CuNi2Sn (Pmmn, No. 59); r²SCAN; average partial charge on nickel by Bader partitioning -0.21 e; average partial charge on copper by Bader partitioning -0.01 e; average partial charge on tin by Bader partitioning 0.44 e
CsI3Ti (C2/c, No. 15); r2SCAN+U+rVV10; average partial charge on cesium by Bader partitioning 0.85 e; average partial charge on titanium by Bader partitioning 1.35 e; average partial charge on iodine by Bader partitioning -0.73 e
Ga4Sc3Y (P4/mmm, No. 123); r²SCAN; average partial charge on yttrium by Bader partitioning 1.39 e; average partial charge on scandium by Bader partitioning 1.37 e; average partial charge on gallium by Bader partitioning -1.38 e
Al11RhY (C2/m, No. 12); r²SCAN; average partial charge on yttrium by Bader partitioning 1.57 e; average partial charge on rhodium by Bader partitioning -4.07 e; average partial charge on aluminum by Bader partitioning 0.23 e